First-principles data

Task: estimate the GW (G0W0@r2SCAN) result for AgNCO (P21/m).
Answer: calculated width of the largest electronic gap close to E_F 3.740 eV and calculated electronic gap between occupied and empty levels 3.740 eV

Task: estimate the SCAN+rVV10 result for a neutral Hf vacancy (site 2 of 4) in a sheet of Hf4S7Se (36-atom cell) (remark: doubtful: the moment doesn't fit the electron count, so bands are partly filled on this k-mesh).
Answer: calculated width of the largest electronic gap close to E_F 1.290 eV and calculated electronic gap between occupied and empty levels 0.000 eV